DFT results

gas-phase dissociative ionization e⁻ + GaF3(SMe2) → GaF2(SMe2) + F⁺ + 2 e⁻ | B2GP-PLYP-D3(BJ)//ωB97X-D3(BJ) (remark: not checked against measurements) | 0 K thermochemical threshold energy: 22.92 eV
gas-phase dissociative electron attachment e⁻ + SiH3(OEt) → SiH2(OEt) + H⁻ | PBE0-D3(BJ)//ωB97X-D3(BJ) (remark: not checked against measurements) | 0 K thermochemical threshold energy: 3.13 eV
dissociative (e,2e) reaction of gas-phase GaH2(NiPr2) leading to neutral GaH(NiPr2) and the H⁺ ion | r²SCAN-D4//ωB97X-D3(BJ) (remark: not checked against measurements) | 0 K thermochemical threshold energy: 16.95 eV
dissociative (e,2e) reaction of gas-phase CFI2 leading to neutral CI2 and the F⁺ ion | CCSD(T)//ωB97X-D3(BJ) (remark: not checked against measurements) | 0 K thermochemical threshold energy: 21.50 eV